{"compound": "molybdenum (Mo)", "space_group": "#229", "system": "I bound to a monovacancy, I next to 14 Mo", "method": "PBEsol on rescaled r2SCAN geometries", "remark": "not checked against measurements; the small cell strains the interstitial, raising its energy", "binding energy of interstitial I to the vacancy (positive if they attract, without zero-point energy) [eV]": 10.51, "binding energy of interstitial I to the vacancy (positive if they attract, with zero-point energy from r2SCAN) [eV]": 10.53}